Computed values

| crystal | case | method | remark | result |
|---|---|---|---|---|
| TiN(100) (clean surface) | reaction MoCl5 → MoCl4* + Cl* at a full inhibitor layer of pivalic acid (bound by tBuCOOH → C5H9O2* + ½ H2; 3.9 per nm²), less one molecule per cell,, 1.78 nm² supercell | rev-vdW-DF2//r2SCAN+rVV10 | not checked against measurements; the adsorbed precursor is ionized, so this holds only at about one per cell | activation barrier (from the adsorbed state) 0.70 eV |
| β-Si₃N₄(0001) with surface group densities of 6.0 nm⁻² for OH and 6.0 nm⁻² for NH | etch step (*N)2(*NH)SiF + HF(g) + H2O(g) → (*N)2SiF2···*NH2 + H2O(g) (HF adding across the Si-N back bond (to *NH), with H2O as the proton's relay), 1.50 nm² surface cell | HSE06-D3(BJ)//r2SCAN+rVV10 with a ωB97M-V cluster correction | r2SCAN+rVV10 missed its lab check on barriers; a higher saddle may lie on the way; a lower path may exist; the surface is metastable, as it has a lower form | activation barrier (from the adsorbed state) 1.77 eV; transition-state energy (relative to the separated reactants) 0.72 eV; reverse barrier (from the adsorbed products) 0.84 eV |